Computed values

Task: estimate the DFT (PBEsol) result for a single Co atom adsorbed on Rh(111) at a biaxial strain of −3%.
Answer: distance to the nearest Rh atom (at the easiest hop's saddle) 2.28 Å, height above the clean surface's outermost atom (at the easiest hop's saddle) 1.84 Å, Bader charge (at the easiest hop's saddle) 0.33 e and magnitude of its Hirshfeld spin moment (at the easiest hop's saddle) 2.11 μB